Computed values

We ran r²SCAN on Zr4CN2O in Cmmm and found that its average bond length from N to its 6 closest atoms is 2.314 angstrom. When Ti6In6P2N in C2/m is calculated with r²SCAN, the average bond length from N to its 6 closest atoms is 2.107 angstrom and the average bond length from P to its 6 closest atoms is 2.382 angstrom.